DFT results

According to r²SCAN and r²SCAN+rVV10, Hg3ZrSe2Cl6 [P21/c, #14] has an electronic permittivity of 4.72, an ionic permittivity of 7.87, a refractive index of 2.17, a birefringence of 0.220, a reflectance below the gap of 0.137 and an electronic polarisability of 42.7 Å³ per formula unit.
According to r²SCAN + SOC, electrons in Rb2Se2 [P-62m] (remark: The undoped crystal's own electrons and holes change the coefficient by 10 μV/K or more up to 10¹⁸ per cm³ at 900 K, and the second set's often at heavier doping and lower temperature too. Those values hang on the gap, and on giving electrons and holes the same relaxation time. r2SCAN usually makes a gap too narrow. HSE06 gives these bands a gap of 1.74 eV) has a Seebeck coefficient at 300 K (doping 1e+18 per cm³) of -482 μV/K, a Seebeck coefficient at 300 K (doping 1e+19 per cm³) of -288 μV/K, a Seebeck coefficient at 300 K (doping 1e+20 per cm³) of -127 μV/K and a Seebeck coefficient at 300 K (doping 1e+21 per cm³) of -62 μV/K.
According to hybrid DFT (HSE06), Ni3(AsO4)2 [Cmce] has an electronic permittivity of 3.82, a refractive index of 1.95, a birefringence of 0.019, a reflectance below the gap of 0.104 and an electronic polarisability of 15.8 Å³ per formula unit.
At the r²SCAN + SOC level, holes in Ga3AlO6 [R-3] shows a Seebeck coefficient at 300 K (doping 1e+18 per cm³) of 730 μV/K, a Seebeck coefficient at 300 K (doping 1e+19 per cm³) of 532 μV/K, a Seebeck coefficient at 300 K (doping 1e+20 per cm³) of 335 μV/K and a Seebeck coefficient at 300 K (doping 1e+21 per cm³) of 153 μV/K.
At the DFT (r2SCAN) level, Tb4N2Se3 [C2/m] (at 300 K) shows a frequency below which heat is carried in 100 nm grains (50%) of 65 cm-1 and a frequency below which heat is carried in 100 nm grains (90%) of 187 cm-1.
At the r²SCAN+U and HSE06 level, Cr2(PO4)Br [P21/c, #14] shows a highest polar longitudinal frequency of 1222 cm-1.
According to DFT (r2SCAN), Tb4MgIr [F-43m, #216] has a root mean square Fermi speed of 0.19 ×10⁶ m/s, a coupling weighted logarithmic mean phonon energy of 7.8 meV, a coupling weighted root mean square phonon energy of 10 meV, a lambda times mean square phonon energy of 56 meV², a phonon energy below which half of lambda lies of 7.7 meV and a highest phonon energy of 34 meV.
According to r²SCAN+U, La2TiVO6 [P21/c, #14] has a net moment of 0.00 μB per atom.